According to LAK, Sn3SiC4 in P-43m has a formation enthalpy of 0.6 eV/atom. According to GGA-PBEsol, CoAgCu3 in I4mm has a formation enthalpy of 0.2 eV/atom. According to WC, BaAg2Se2 in I4/mmm has a formation enthalpy of -1.0 eV/atom. At the LAK level, Cd2Cu2S3Se in Cm (remark: doubtful: it includes the strain energy of another functional's geometry) shows a formation enthalpy of -0.5 eV/atom. According to GGA-PBEsol, PdAu in Imma has a formation enthalpy of -0.1 eV/atom. According to MACE-MPA-0 (machine-learned potential), MgZnO2 in Cm (Cm order with 44% unlike pairs) has a formation enthalpy of -2.2 eV/atom. At the DFT-LDA level, TiCrI6 in R3 shows a formation enthalpy of -1.1 eV/atom. At the DFT-LDA level, GeSb2Se4 in R-3m (remark: doubtful: it includes the strain energy of another functional's geometry) shows a formation enthalpy of 0.0 eV/atom. According to GGA-PBEsol, CdSnZnO3 in Pmm2 has a formation enthalpy of -1.1 eV/atom. According to r²SCAN, BaAg2ZrTe4 in Cmm2 (remark: doubtful: it includes the strain energy of another functional's geometry) has a formation enthalpy of -0.9 eV/atom. According to GGA-PBE, Hf3CN in R-3 has a formation enthalpy of -1.1 eV/atom. According to DFT-LDA, Lu2In3Al3 in Pmm2 (remark: doubtful: it includes the strain energy of another functional's geometry) has a formation enthalpy of -0.4 eV/atom. At the GGA-PBE level, B2 NiMn (remark: doubtful: it includes the strain energy of another functional's geometry) shows a formation enthalpy of 0.0 eV/atom. According to MACE-MPA-0 (machine-learned potential), LiGaAsCl in I2_12_12_1 has a formation enthalpy of -0.8 eV/atom. According to GGA-PBE, ScI3 in P-31m (remark: doubtful: it includes the strain energy of another functional's geometry) has a formation enthalpy of -1.4 eV/atom. As measured, ScI3 (FeCl3 type, R-3) has a formation enthalpy of -552 kJ/mol (298 K). At the SevenNet-l3i5+D3(BJ) (machine-learned potential) level, Sr2ScBiO6 in P4/mmm shows a formation enthalpy of -2.4 eV/atom.